Simulation summary

According to ωB97M-V//ωB97X-D3(BJ), the gas-phase dissociation CuF(NH2)⁺ → Cu(NH2)⁺ + F (remark: not checked against measurements; the double hybrid and the other functionals disagree; a ground state's spin is unsure) has a 0 K dissociation energy of 2.24 eV.

According to HSE06//r²SCAN+rVV10, the reaction O(surface) + 2 HCl(g) → 2 Cl(surface) + H2O(g) on initially clean amorphous InGaZnO$_{4}$ with 0.9 O atoms per nm² each replaced by 2 Cl (1.16 nm² supercell) (remark: not checked against measurements; one patch of a glass that a learned potential made) has an integral reaction energy at this coverage, averaged from zero coverage of -2.81 eV.

According to rev-vdW-DF2, dissociation of adsorbed AlFI$_{3}$ into AlFI$_{2}$* and I* on Al-terminated Al$_{3}$Ti(110) (remark: this method puts whole depositions too far uphill) has a ΔE$_{rxn}$ (species adsorbed separately) of -0.88 eV.

According to PBE0-D3(BJ)//ωB97X-D3(BJ), the gas-phase dissociative electron attachment e⁻ + Zr(NH2)3(NMe2) → Zr(NH2)2(NMe2)⁻ + NH2 (remark: not checked against measurements) has a minimum energy thermochemically required for the reaction at 0 K of 4.04 eV.

At the HSE06 level, a vacancy of C in C (space group Fd-3m) (charge +1, spin 1/2, about C2v symmetry, nucleus: C with 4 C at 1.54 to 1.56 Å, 2.42 Å from the atom with the most spin, mean of 4 alike) shows a ¹³C Fermi contact term a of 24.7 MHz, an anisotropic ¹³C HFC A$_{aniso}$ (A∥ = A$_{iso}$ + 2A_aniso) of 3.76 MHz, a spin-up minus spin-down electron count in the atom's Voronoi cell of 0.029 electrons, a site-projected net spin of s character (PAW sphere) of 0.004 electrons and a PAW-sphere p spin population of the atom of 0.018 electrons.

According to r²SCAN+rVV10//rev-vdW-DF2, CO adsorbed on Al/Ir-terminated IrAl(110) (remark: the same calculation in rev-vdW-DF2 missed its lab check) has an energy of adsorption (negative = exothermic) of -2.42 eV and a reaction energy to form it from the gases CH$_{4}$, H$_{2}$O and H$_{2}$ of 0.65 eV.

According to r²SCAN on r²SCAN+rVV10 geometries, a C atom (in C5H8O2; bonded to 3 H and C; one of 2 alike) of reacted acetylacetone (enol) (turned into C6H11O2 (with CH3 from the slab, on Si)) on amorphous SiO2 with 4.1 Si-CH3 per nm² (coverage 0.69 per nm²) (remark: one small patch, and a learned potential made the glass; other products may be lower) has a Q$_{Bader}$ of C (ground state) of 0.07 e, a net Bader charge of the core-ionized carbon atom, core-hole charge included of -1.08 e, an adsorbate Bader electron gain in the core-hole state (overstates charge transfer) of 0.16 and a max–min spread in initial-state C 1s chemical shifts among like atoms of 0.20 eV.

At the scalar-relativistic CCSD(T) level, the copper–mercury neutral-atom pair in isolation (zero of energy at infinitely separated atoms, lowest electronic state obtained) (remark: not checked against measurements) shows an E$_{int}$ at R = 0.8 Å of 482.9 eV, an E$_{int}$ at R = 0.9 Å of 297.0 eV, an E$_{int}$ at R = 1 Å of 188.0 eV, an E$_{int}$ at R = 1.1 Å of 120.8 eV, an E$_{int}$ at R = 1.2 Å of 77.84 eV and an E$_{int}$ at R = 1.3 Å of 49.89 eV.